Simulation summary

Q: What does r²SCAN give for Ga$_{6}$Ac$_{3}$O$_{14}$ in P321?
A: The magnetisation μ$_{0M}$ is 0.037 T and the spin polarization at E$_{F}$ is -100 %.

Task: estimate the r²SCAN result for Zn$_{2}$AuMn in I4/mmm.
Answer: magnetisation μ$_{0M}$ 0.79 T and spin polarization at E$_{F}$ -14 %

Task: estimate the r²SCAN result for Zr4Zn3 in I4/mmm.
Answer: magnetisation μ$_{0M}$ 0.049 T and spin polarization at E$_{F}$ 18 %

Task: estimate the r²SCAN result for Y₂MnGe₃ in Pmm2.
Answer: magnetisation μ$_{0M}$ 0.33 T and spin polarization at E$_{F}$ -7 %

Q: What does r²SCAN+U+rVV10 give for Ta$_{2}$MnF$_{12}$ in P$\bar{1}$?
A: The magnetisation μ$_{0M}$ is 0.29 T.

Task: estimate the r²SCAN result for Pd$_{3}$Fe in I4/mmm.
Answer: magnetisation μ$_{0M}$ 0.85 T and spin polarization at E$_{F}$ -33 %
In the lab, Pd3Fe (Cu3Au type, Pm-3m) shows a saturation moment per atom of 1 μB (approximate value).

Q: What does r²SCAN give for NbNi4B2 in Cmmm?
A: The magnetisation μ$_{0M}$ is 0.11 T and the spin polarization at E$_{F}$ is -23 %.

Q: What does r²SCAN give for La$_{4}$CAs in C2/c?
A: The magnetisation μ$_{0M}$ is 0.053 T and the spin polarization at E$_{F}$ is 5 %.

Task: estimate the r²SCAN result for CuEuP in P6$_{3}$/mmc.
Answer: magnetisation μ$_{0M}$ 1.40 T and spin polarization at E$_{F}$ 96 %

Q: What does r²SCAN give for Y₂MnAl₃ in P6₃/mmc?
A: The magnetisation μ$_{0M}$ is 0.35 T and the spin polarization at E$_{F}$ is 16 %.

Task: estimate the r²SCAN result for NbHfSr$_{2}$O$_{6}$ in Fm$\bar{3}$m.
Answer: magnetisation μ$_{0M}$ 0.023 T and spin polarization at E$_{F}$ 8 %

Q: What does r²SCAN+U give for ordered inverse spinel MnMg$_{2}$O$_{4}$?
A: The magnetisation μ$_{0M}$ is 0.49 T.

Task: estimate the r²SCAN result for Zn$_{8}$CuZr$_{3}$ in R3m.
Answer: magnetisation μ$_{0M}$ 0.12 T and spin polarization at E$_{F}$ -10 %

Q: What does r²SCAN give for GaAg$_{2}$La$_{3}$ in P4/mmm?
A: The magnetisation μ$_{0M}$ is 0.026 T and the spin polarization at E$_{F}$ is 21 %.

Q: What does r²SCAN give for C14 Laves phase Fe$_{2}$Zr?
A: The magnetisation μ$_{0M}$ is 0.95 T and the spin polarization at E$_{F}$ is 14 %.
Experimentally, Fe2Zr (MgCu2 type, Fd-3m) has a saturation moment per atom of 1.03 μB.

Q: What does r²SCAN+U give for URb$_{2}$Br$_{4}$F$_{2}$ in C2/m?
A: The magnetisation μ$_{0M}$ is 0.083 T.

Q: What does r²SCAN give for LaMnOTe2 in C2/m?
A: The magnetisation μ$_{0M}$ is 0.41 T and the spin polarization at E$_{F}$ is 75 %.

Task: estimate the r²SCAN result for Pt$_{4}$Pd$_{5}$Rh in C2/m.
Answer: magnetisation μ$_{0M}$ 0.35 T and spin polarization at E$_{F}$ -20 %

Task: estimate the r²SCAN+U result for AmMnO$_{3}$ in Pnma.
Answer: magnetisation μ$_{0M}$ 0.39 T and spin polarization at E$_{F}$ 19 %

Q: What does r²SCAN give for IrNi$_{2}$Co in P2/m?
A: The magnetisation μ$_{0M}$ is 0.95 T and the spin polarization at E$_{F}$ is -51 %.

Q: What does r²SCAN give for FeTi$_{2}$Zr in P4/mmm?
A: The magnetisation μ$_{0M}$ is 0.012 T and the spin polarization at E$_{F}$ is 2 %.

Q: What does r²SCAN give for YMn6As4 in P-6m2?
A: The magnetisation μ$_{0M}$ is 0.048 T and the spin polarization at E$_{F}$ is 7 %.

Task: estimate the r²SCAN result for ZrNiRhPt in Pmmm.
Answer: magnetisation μ$_{0M}$ 0.12 T and spin polarization at E$_{F}$ -66 %

Task: estimate the r²SCAN result for IrRh$_{3}$La$_{2}$As$_{4}$ in P$\bar{4}$m2.
Answer: magnetisation μ$_{0M}$ 0.029 T and spin polarization at E$_{F}$ 18 %